Calculated properties

crystal  symmetry  case  functional  remark  result
In4AsP3  P-43m  F on P's site, an ordered alloy  r2SCAN+rVV10 with HSE06 band edges  -  zero phonon line (hole capture at charge +1) 0.69 eV; relaxation energy (hole capture at charge +1) 0.84 eV; mean phonon energy (hole capture at charge +1) 13 meV; lower bound on the Huang Rhys factor (hole capture at charge +1) 63.1; classical barrier to nonradiative capture (hole capture at charge +1) 0.01 eV
hexagonal lanthanum sesquioxide  -  nitrogen in an interstitial position  DD-RSH-CAM  a lower state may be missing; a charge may not be stable; this method missed its lab check on levels  zero phonon line (hole capture at charge 0) 3.17 eV; relaxation energy (hole capture at charge 0) 1.59 eV; mean phonon energy (hole capture at charge 0) 98 meV; classical barrier to nonradiative capture (hole capture at charge 0) 0.39 eV; emission peak if radiative (hole capture at charge 0) 1.58 eV; emission width at 300 K (hole capture at charge 0) 0.95 eV